DFT results

According to SCAN0, AlIn3SbP2As (Ima2) (remark: doubtful: it includes the strain energy of another functional's geometry) has a mixing energy relative to In3AlP3As and In3AlSb3As in the Amm2 structure of 39.78 meV/atom.